First-principles data

At the rev-vdW-DF2 on r²SCAN+rVV10 geometries level, one Ir atom on free-standing pristine monolayer 1H-WSe₂, at 6% biaxial tension (remark: not checked against measurements; a trap on the path costs more to leave) shows a barrier to pass through the sheet from where it lands of 0.75 eV.

At the RPBE on r²SCAN+rVV10 geometries level, single Hf atom on free-standing graphene with a C monovacancy (remark: not checked against measurements; leaving the opening costs more) shows a barrier to pass through the sheet from where it lands of 4.95 eV.